DFT results

With revPBE, we obtain for Bi1 Cs3 [P63/mmc] (remark: doubtful: it includes the strain energy of another functional's geometry) a ΔEf of -0.2 eV atom⁻¹.